DFT results

Compound	Space group	Case	Functional	Remark	Result	experimental value
ZnS	P3m1	(11-20) surface, ending in ZnS over ZnS, from the bulk band edges	r2SCAN	-	electron affinity 3.58 eV	ZnS (cubic, F-43m): electron affinity = 3.9 eV (298 K)
Cu2HgO4	I4_1/a	point defect F_O	r2SCAN with HSE06 band edges	-	unpaired electrons (charge +1) 0.00; unpaired electrons (charge 0) 1	-
monoclinic HfO2	P2_1/c	N_O-S_O pair	PBE0	N_O–S_O(+5) may not be converged; the host may rearrange around N_O–S_O(+3); a level of N_O–S_O may be missing	transition level above valence band (+5/+3) 1.86 eV	-
ScOCl	Pmmn	O vacancy	DD-RSH-CAM	-	transition level above valence band (-1/-2) 7.36 eV; transition level below conduction band (-1/-2) 0.48 eV	-
Co2Ga2Ge	P-3m1	point defect V_Co×, in the cobalt-rich limit	r2SCAN	-	defect formation energy 0.25 eV	-
hexagonal La2O3	P-3m1	point defect Al_La	r2SCAN	-	transition level above valence band (+1/0) 0.08 eV; transition level above valence band (0/-1) 4.05 eV	-
ZnInGaO4	R3m	point defect Gd_Ga	DD-RSH-CAM	-	zero phonon line (electron capture at charge +1) 3.51 eV; relaxation energy (electron capture at charge +1) 1.17 eV; mean phonon energy (electron capture at charge +1) 46 meV; lower bound on the Huang Rhys factor (electron capture at charge +1) 25.6; classical barrier to nonradiative capture (electron capture at charge +1) 1.18 eV; emission peak if radiative (electron capture at charge +1) 2.35 eV	-
(1 1 2) EuSi2 surface	I4_1/amd	top layer Si, then Eu	r2SCAN	-	work function 3.84 eV	-
ScGdO3	Ia-3	statistically disordered mixed crystal	r2SCAN	-	mean nearest neighbour distances (Sc–O) 2.16 Å; mean nearest neighbour distances (Gd–O) 2.30 Å	-
(0 1 1) SrSnO3 surface	Imma	top layer half a plane of O, then Sr and, on the other side, top layer half a plane of O, then Sn	r2SCAN	-	mean surface energy 1.74 J/m²; filled surface states above valence top 0.28 eV; empty surface states below conduction bottom 0.12 eV; mean tensile surface stress averaged over directions 0.1 N/m	-
(1 1 0) La2InBi5 surface	Cmmm	top layer 2 Bi, then La	r2SCAN+rVV10	-	work function 4.35 eV	-
PrP3O9	C2221	(001) surface, ending in half a plane of O over O and PO3, from the bulk band edges	r2SCAN	4f levels left out	ionization energy 7.84 eV	-
Rb2(OH)Br	P2_1/m	point defect Cl_O	r2SCAN+rVV10 with HSE06 band edges	-	unpaired electrons (charge +1) 0.00; unpaired electrons (charge 0) 1; unpaired electrons (charge -1) 0.00	-
BeS	R3m	point defect V_Be, Wyck. 3a, frac. coords. 0 0 0.68	r2SCAN with HSE06 band edges	further charges may be stable	unpaired electrons (charge -1) 1; unpaired electrons (charge -2) 0.00	-
Ge2TeSe	R3m	point defect F_Te	r2SCAN+rVV10 with HSE06 band edges	-	transition level above valence band (0/-1) 0.01 eV; transition level below conduction band (0/-1) 0.44 eV	-
In2Se3	Imm2	point defect Se_i, at the defect's most favorable μ limit	r2SCAN+rVV10 with HSE06 band edges	further charges may be stable	formation energy with Fermi level at valence band top (charge 0) 0.90 eV; formation energy with Fermi level at valence band top (charge -1) 2.82 eV	-
α-quartz SiO2	P3_221	Zr_Si-H_i pair	r2SCAN	-	binding energy (positive if they attract) (Zr_Si(0) + H_i(+1) → Zr_Si–H_i(+1)) 0.37 eV; binding energy (positive if they attract) (Zr_Si(0) + H_i(-1) → Zr_Si–H_i(-1)) 0.78 eV	-
(0001) beta-As2Te3 surface	R-3m	top layer Te, then As, from the bulk band edges	HSE06	-	ionization energy 4.87 eV	-
(1 0 0) YWN3 surface	P2_1/m	top layer N, then Y	r2SCAN	-	surface energy 1.39 J/m2	-
(1 0 0) Cs3SbO3 surface	P2_13	top layer 2 Cs, then O, from the bulk band edges	r2SCAN+rVV10	-	ionization energy 3.27 eV	-
La2O2(CN2)	P-3m1	(01-11) surface, top layer O, then N, from the bulk band edges	r2SCAN	-	ionization energy 5.38 eV	-
Ba2SeS	R-3m	(21-34) surface, ending in Ba2SeS over Ba2SeS	r2SCAN+rVV10	-	outer atoms move out from slab middle (Ba) -0.11 Å; outer atoms move out from slab middle (Se) 0.00 Å; outer atoms move out from slab middle (S) -0.16 Å	-
Sc6MoO12	R-3	point defect H_i, at the defect's most favorable μ limit	r2SCAN with HSE06 band edges	further charges may be stable	formation energy with Fermi level in mid gap -0.20 eV	-
Li6Ho(BO3)3	P2_1/c	self-trapped electron polaron	r2SCAN	-	trapping energy 0.85 eV; level below conduction band 3.50 eV; distortion energy 2.65 eV; hopping barrier 0.85 eV	-